Computed values

Compound; Case; Functional; Remark; ¹⁷O quadrupole coupling C_Q (eQV_zz/h) [MHz]
low-density a-InGaZnO4 (ρ = 4.75 g/cm³); "O atom (bonded to 1 In and 2 Ga; 2.65 Å from the defect) at an O vacancy (charge 0; the missing O was bonded to 3 In; nearest metals In at 1.9 Å, In at 2.1 Å, In at 2.4 Å, Ga at 3.3 Å and Ga at 3.6 Å)"; LAK on r2SCAN geometries; "such values missed their lab check; a learned potential made the glass"; 4.94